Calculations on MoSe$_{2}$ (5 ML, layer sequence AbA BcB AbA BcB AbA) (anion positions in capital letters, lowest atomic plane first) with rev-vdW-DF2 (remark: not checked against measurements) yield a lattice constant a (taken from the isolated layer and kept fixed) of 3.294 Å, a per-interface interlayer cohesive energy of 22.60 meV/Å^2, a Δφ (electrostatic potential in vacuum, above minus below) of 0.0 mV and a perpendicular 2D polarization P$_{⊥}$ (positive from bottom to top) of 0.000 pC/m.